First-principles data

SrAgO2 in P4/mmm by MACE-MPA-0 (machine-learned potential) → mean atomic volume 15 Å³/atom
TiNbWAl in P4mm, at 7.5 GPa by DFT (PBEsol) → mean atomic volume 15 Å³/atom
HfZrRu2Sb2 in P-4m2, +2.4% uniaxial strain along [110] by optB88-vdW → mean atomic volume 22 Å³/atom
BeAg2SnTe3Se in P1 by r2SCAN meta-GGA → mean atomic volume 29 Å³/atom
HfScAu8Zn2 in P-1, at 1.5 GPa by r2SCAN meta-GGA → mean atomic volume 17 Å³/atom
CaAl2SnO6 in R3 by r2SCAN+D3(BJ) → mean atomic volume 10 Å³/atom
beta-calcium nitride by PET-OMAD-S (machine-learned potential) → mean atomic volume 18 Å³/atom
Sr2Pt2Al in Immm by rev-vdW-DF2 → mean atomic volume 24 Å³/atom